We ran hybrid DFT (HSE06) on the (010) surface plane of CsRb2LaF6 (C2/m, No. 12) (14.0 Å slab) and found that its E_vac − E_VBM is 8.24 eV.
When Ti5In2Sb (I4/mmm) is calculated with HSE12s, the computed bandgap is 0.00 eV.
We ran DFT (r2SCAN) on the neutral point defect Au_{Ir} in Sr2IrAuIn4 (Amm2, No. 38) (simulation box of 32 atoms) and found that its mean radial shift ⟨Δr⟩ of the defect's first neighbours (negative if inward) is 0.085 Å and its max. displacement of host atoms is 0.115 Å.
When the (10-10) surface of Ba2Pt4InSn (P-3m1) (8.0 Å film) is calculated with hybrid DFT (HSE06) (remark: doubtful: it includes the strain energy of another functional's geometry), the γ_surf is 1.08 J/m2.
We ran DFT (PBEsol) on Sr4Pt2Cd6Al7Ga (I-42m, No. 121) (remark: doubtful) and found that its density of states within about 0.4 eV of the Fermi energy is 0.445 states/eV per atom.
When the (100) surface of Zr2Co2Al (P4/mbm) (10.3 Å film) is calculated with r2SCAN+rVV10, the vacuum work function is 3.60 eV.
When the neutral point defect Cu_{Al} in Pt2Cu2Al (R-3m, No. 166) (simulation box of 35 atoms) is calculated with DFT-LDA, the density of states within about 0.4 eV of the Fermi energy is 0.571 states/eV per atom.
We ran DFT (r2SCAN) on the point defect Pt_{Rh} (7-fold site) in Nb4Rh5As5 (C2, No. 5) (1 out of 10) and found that its a is 13.18 Å, its lattice constant b is 5.973 Å, its c-axis length is 9.322 Å, its ⟨d⟩ from the doped site to its 7 NNs is 2.584 Å and its relative change in volume per atom is 0.490 %.
When the neutral point defect Pt_{Ta} in TaVPt6 (P4/mmm, No. 123) (simulation box of 32 atoms) is calculated with PBEsol+DMFT, the largest screened d-shell local moment in the paramagnetic phase is 2.014 μB and the largest instantaneous d-shell magnetic moment is 2.526 μB.
We ran hybrid DFT (HSE06) on the point defect Pb_{Ga} (site 1 of 2) in MgScGa6 (P4/mmm, No. 123) (1 out of 24) and found that its density of states within about 0.4 eV of the Fermi energy is 0.349 states/eV per atom.
We ran optB86b-vdW on the (110) surface plane of ScHfRuCo (F-43m, No. 216) (8.9 Å slab) and found that its density of states within about 0.2 eV of the Fermi energy is 0.794 states/eV per atom.
We ran hybrid DFT (HSE06) on the point defect Ag_{Si} in high-pressure clinoenstatite (magnesium metasilicate) (C2/c, No. 15) (1 out of 8) and found that its ΔE_sub is 12.41 eV.
When PbCd3Se2Te2 (Pmm2, No. 25) is calculated with TASK, the computed bandgap is 1.99 eV.
When the point defect Mn_{Ag} in Ag3NO3Se (R3c, No. 161) (1 out of 12) is calculated with hybrid DFT (HSE06) (remark: doubtful: the moment doesn't fit the electron count, so bands are partly filled on this k-mesh), the computed largest eigenvalue gap in the neighborhood of the Fermi level is 1.457 eV, the computed gap between the highest occupied and lowest unoccupied levels is 0.000 eV, the total magnetization of the cell is 4.75 μB and the largest on-site spin moment is 4.293 μB.
When the (010) surface plane of La3Bi7 (Cmmm, No. 65) (13.1 Å slab) is calculated with hybrid DFT (HSE06), the vacuum work function is 3.49 eV.
We ran HSE06+D3(BJ) on a neutral Ga vacancy (site 4 of 4) in In2Ga2Se3Te (Pm) (32-atom cell, from the pure elements) (remark: doubtful: it includes the strain energy of another functional's geometry) and found that its E_f is 2.32 eV.
When the point defect Ag_{Cu} in SrCu2Si2 (I4/mmm, No. 139) (1 out of 10) is calculated with PET-MAD-S 1.6 (machine-learned potential), the ΔE_sub is 0.32 eV.
We ran hybrid DFT (HSE06) on the neutral point defect S_{Se} (site 2 of 2) in Cd7S4Se2Te (R3m, No. 160) (simulation box of 42 atoms) and found that its mean radial shift ⟨Δr⟩ of the defect's first neighbours (negative if inward) is -0.085 Å and its max. displacement of host atoms is 0.089 Å.
We ran TASK on the (010) surface plane of ScInGa2N4 (C2/m, No. 12) (7.8 Å slab) and found that its E_vac − E_VBM is 4.17 eV.
We ran PBEsol+D3 on ilmenite magnesium metastannate (remark: doubtful: it includes the strain energy of another functional's geometry) and found that its E_form is -2.26 eV atom⁻¹.
When the (110) surface plane of Lu4Hf3O12 (P-1, No. 2) (7.8 Å slab) is calculated with DFT (PBEsol), the E_vac − E_VBM is 6.01 eV.
When Y2Ga2I5Cl3 (P1, No. 1) is calculated with r2SCAN+rVV10, the computed bandgap is 1.96 eV.
We ran DFT (r2SCAN) on the neutral point defect C_{Cu} in Cu2PtC6N8H6 (P-3m1, No. 164) (simulation box of 69 atoms) and found that its total magnetization of the cell is 1 μB and its largest on-site spin moment is 0.648 μB.
We ran DFT (PBEsol) on the (10-11) surface plane of Ce2O2S (P-3m1, No. 164) (12.1 Å slab) and found that its vacuum work function is 2.35 eV.
When HfPtSe2Te2 (Cm) is calculated with r2SCAN+D3(BJ), the atomic volume is 25.9 Å³/atom.
We ran vdW-DF2 on the (11-20) surface of PtCuAl (P-3m1) (6.4 Å film) (remark: doubtful) and found that its density of states within about 0.2 eV of the Fermi energy is 0.445 states/eV per atom.
When the (010) surface of K5H3F2 (C2/m) (7.7 Å film) is calculated with hybrid DFT (HSE06), the computed bandgap is 3.34 eV.
When the (100) surface plane of SrY4Se5 (C2/m, No. 12) (11.8 Å slab) is calculated with DFT (PBEsol), the vacuum work function is 3.39 eV.
When the (101) surface of MgGa2Te4 (I-42m) (10.7 Å film) is calculated with hybrid DFT (HSE06), the mean nearest-neighbour distance is 2.591 Å, the slab thickness d between the centres of the outermost atoms is 9.754 Å and the minimum distance between any two atoms is 2.491 Å.
We ran DFT (r2SCAN) on the point defect N_{S} in CuAlSTe (I2_12_12_1, No. 24) (1 out of 8) (remark: doubtful) and found that its ΔE_sub is 1.51 eV.
We ran PET-OMat-S (machine-learned potential) on HfTiPdCu (P4mm, No. 99) and found that its lowest q = 0 optical phonon frequency ν_opt (minus sign if imaginary) is 114.7 cm^-1.
We ran HISS on the (11-20) surface of LiAgC2 (P-6m2) (5.6 Å film) and found that its computed direct band gap is 3.528 eV.